{"compound": "cubic Pd", "space_group": "Fm-3m, #225", "system": "interstitial I, lowest-energy site, I coordinated by 10 Pd, host Pd pushed off lattice sites", "method": "DFT-r2SCAN", "remark": "run without spin, though r2SCAN would give the crystal moments", "Bader charge of I [e]": 0.54, "Bader volume of I [Å³]": 16.5}
{"compound": "cubic Ni3Al", "space_group": "Pm-3m, #221", "system": "I bound to the Ni vacancy, I coordination: 11 Ni + 1 Al, one Al atom shifted from Al site to Ni site", "method": "DFT-r2SCAN", "remark": "run without spin, though r2SCAN would give the crystal moments", "Bader charge of I [e]": -0.08, "Bader volume of I [Å³]": 17.4}
{"compound": "bare NiSi(010), in the setting Pnma, whose b is the shortest axis", "system": "I atom (bonded to Hf, and to Ni of the surface; one of 2 alike) of intact adsorbed HfI4, coverage 0.89 per nm²", "method": "r²SCAN on r²SCAN+rVV10 geometries", "remark": "the thin slab distorts; the surface is metastable, as it has a lower form; partly dissociated, with a bond stretched by over 18%; at best metastable, as a reacted form is lower", "Bader charge of I (ground state) [e]": -0.46, "Bader charge of I (with the core hole, counting its charge) [e]": 0.01, "adsorbate's gain of Bader electrons with the core hole (which overstates the charge transfer)": 0.70}